Pb2ZnF6 (space group Immm)
functional: LDA
lowest optical-branch frequency at the BZ center (negative for an imaginary mode): -77.67 1/cm